Calculations on BaLaSi2 in Cmcm with DFT (r2SCAN) yield a largest atom-resolved magnetic moment of 0.08 Bohr magnetons, a saturation magnetic polarisation J_s of 0.00 T and a Fermi-level spin polarization magnitude of 0.00 %.
Calculations on Mn4RuGa5 in P4/m with DFT (r2SCAN) yield a largest atom-resolved magnetic moment of 3.63 Bohr magnetons, a saturation magnetic polarisation J_s of 0.00 T, a Fermi-level spin polarization magnitude of 0.00 % and a FM stabilisation energy against the most favourable competing order of -47 meV per magnetic atom.
Calculations on V2F7 in Imma with DFT (r2SCAN) yield a largest atom-resolved magnetic moment of 1.51 Bohr magnetons, a saturation magnetic polarisation J_s of 0.18 T and a FM stabilisation energy against the most favourable competing order of -21 meV per magnetic atom.
Calculations on Ca2MoO4 in Pbca with hybrid DFT (HSE06) yield a largest atom-resolved magnetic moment of 1.00 Bohr magnetons, a saturation magnetic polarisation J_s of 0.00 T and a FM stabilisation energy against the most favourable competing order of -73 meV per magnetic atom.
With DFT (r2SCAN), we obtain for BaAg(SO4)2 in C2/m a largest atom-resolved magnetic moment of 0.45 Bohr magnetons, a saturation magnetic polarisation J_s of 0.00 T and a FM stabilisation energy against the most favourable competing order of -33 meV per magnetic atom.
With r²SCAN+U, we obtain for RaCu(PO4)F in P212121 (remark: the magnetic order is undecided) a largest atom-resolved magnetic moment of 0.76 Bohr magnetons, a saturation magnetic polarisation J_s of 0.11 T and a FM stabilisation energy against the most favourable competing order of 0.0 meV per magnetic atom.
Calculations on Fe3B2 in Cmmm with DFT (r2SCAN) yield a largest atom-resolved magnetic moment of 2.86 Bohr magnetons, a saturation magnetic polarisation J_s of 1.87 T, a Fermi-level spin polarization magnitude of 10 % and a FM stabilisation energy against the most favourable competing order of 28 meV per magnetic atom.
With DFT (r2SCAN), we obtain for Ti3W in Fm-3m a largest atom-resolved magnetic moment of 0.98 Bohr magnetons, a saturation magnetic polarisation J_s of 0.38 T, a Fermi-level spin polarization magnitude of 16 % and a FM stabilisation energy against the most favourable competing order of 35 meV per magnetic atom.